Computed values

| formula | symmetry | case | functional | remark | result | experimental value |
|---|---|---|---|---|---|---|
| Sr2AgGeSi2 | Fmmm | Al substituting for Si, 1 in 8 | DFT (r2SCAN) | - | DOS near EF (about ±0.4 eV) 0.246 states/eV per atom | - |
| Cd4HgSSe4 | No. 44 | neutral selenium vacancy (V_Se) (site 3 of 4), 30-atom cell, from the pure elements | DFT (PBEsol) | - | defect formation energy 2.6 eV | - |
| GaO | Immm | (010) surface, 6.0 Å film | DFT (PBEsol) | - | electron affinity (EA) 3.3 eV | - |
| Pb4Sn3S6Se | No. 8 | gold on the lead site (Au_Pb) (site 1 of 4), 1 in 12 | DFT (r2SCAN) | - | cell parameter a 14.18 Å; lattice parameter b 4.161 Å; unit cell dimension c 12.59 Å; lattice volume change on a per-atom basis -1.476 % | - |
| TaPd intermetallic | No. 129 | (100) slab, 8.2 Å film | WC | - | DOS near EF (about ±0.2 eV) 1.099 states/eV per atom | - |
| CaRh6As4 (calcium rhodium arsenide) | No. 187 | neutral hydrogen in an interstitial position (H_i), 33-atom cell, from the pure elements | DFT (r2SCAN) | - | defect formation energy 0.6 eV | - |
| KRbCo4Se4 (potassium rubidium cobalt selenide) | No. 65 | - | hybrid DFT (HSE06) | doubtful | V/N 23 Å³/atom | - |
| Nb3CN2 | No. 189 | (10-10) slab, 13.3 Å film | N12 | - | work function 3.6 eV | - |
| Ag2SiSe3 | No. 14 | (010) slab, 3.4 Å film | DFT (r2SCAN) | - | E_surf 0.3 J/m² | - |
| Ni7B3 | P63mc | neutral B vacancy, 40-atom cell, Ni-rich | optPBE-vdW | doubtful: it includes the strain energy of another functional's geometry | defect formation energy 0.0 eV | - |
| Mo3GeSi5 | No. 44 | (010) slab, 4.8 Å film | DFT (PBEsol) | - | E_surf 2.9 J/m² | - |
| PdCuZnAl intermetallic | No. 216 | - | hybrid DFT (HSE06) | doubtful: it includes the strain energy of another functional's geometry | E_f -0.5 eV/atom | - |
| La2Pd5Zn2 intermetallic | No. 123 | - | hybrid DFT (HSE06) | - | DOS near EF (about ±0.4 eV) 0.383 states/eV per atom | - |
| TiTaMo4 intermetallic | No. 65 | neutral tantalum antisite on the titanium site (Ta_Ti), 36-atom cell | DFT (PBEsol) | - | DOS near EF (about ±0.4 eV) 0.589 states/eV per atom | - |
| RhPt3In | Cmcm | (001) surface, 5.9 Å film | DFT (PBEsol) | - | work function 5.2 eV | - |
| ordered Mg0.5Zn0.5Se | No. 8 | neutral magnesium vacancy (V_Mg) (site 2 of 4), 32-atom cell, from the pure elements | DFT (LDA) | doubtful: it includes the strain energy of another functional's geometry | defect formation energy 5.0 eV | - |
| BaAsF | No. 63 | (001) slab, 8.7 Å film | hybrid DFT (HSE06) | - | computed energy gap 0.0 eV | - |
| La2CoCrO6 | R-3 | - | PBEsol+SOC | - | maximum spin magnetic moment on a single atom 2.491 μB; largest single-atom μ_orb (magnitude) 0.022 μB | - |
| Rb3BAs2 | C2/c | (110) surface, 6.5 Å film | hybrid DFT (HSE06) | - | E_surf 0.2 J/m² | - |
| Hf2Se3 (hafnium selenide) | No. 163 | neutral hafnium self-interstitial (Hf_i), 40-atom cell, Hf-rich | DFT (r2SCAN) | - | defect formation energy 1.1 eV | - |
| disilver trioxide | No. 43 | bismuth on the silver site (Bi_Ag), 1 in 12 | SOGGA | - | computed E_LUMO − E_HOMO 0.000 eV | - |
| Fe5Sb4 (iron antimonide) | No. 87 | - | DFT (r2SCAN) | - | cell parameter a 9.350 Å; unit cell dimension c 3.880 Å | - |
| Ti2NbC2N | No. 107 | (100) slab, 9.2 Å film | optB88-vdW | doubtful: it includes the strain energy of another functional's geometry | E_surf 3.4 J/m² | - |
| Sc2TaNbO8 (scandium tantalum niobium oxide) | No. 8 | - | DFT (r2SCAN) | - | computed energy gap 3.8 eV | - |
| YHg3 intermetallic | No. 194 | silver on the mercury site (Ag_Hg), 1 in 18 | DFT (PBEsol) | - | DOS near EF (about ±0.4 eV) 0.524 states/eV per atom | - |
| Cr3Mn3O8 | C2/m | - | DFT (r2SCAN) | not the ground state | maximum spin magnetic moment on a single atom 4.145 μB | - |
| ZnCdSn2As3Sb | No. 1 | - | DFT (r2SCAN) | - | mean bond length at the Zn site for 4-fold coordination 2.528 Å | - |
| Sc4InGaN6 | Pmm2 | neutral N vacancy (site 5 of 6), 24-atom cell, from the pure elements | PET-OMat-S (machine-learned potential) | - | defect formation energy 2.8 eV | - |
| Cs4RuO4 | C2/m | - | DFT (LDA) | doubtful: it includes the strain energy of another functional's geometry | E_f -1.6 eV/atom | - |
| ordered Al2Se0.5S2.5 | No. 8 | - | DFT (LDA) | - | V/N 19 Å³/atom | - |
| ordered SbSe1.5S0.5 | No. 8 | - | HSE06+D3 | - | ⟨dNN⟩ for Se 2.427 Å; ⟨dNN⟩ for S 2.441 Å | - |
| hexagonal zinc metatitanate | - | molybdenum on the titanium site (Mo_Ti), 1 in 8 | DFT (r2SCAN) | doubtful: the run may have ended in a false, metastable or unconverged electronic or spin state | computed widest DOS gap near the Fermi level EF 2.329 eV; computed E_LUMO − E_HOMO 0.000 eV | undoped ZnTiO3 (R-3): band gap 3.1 eV |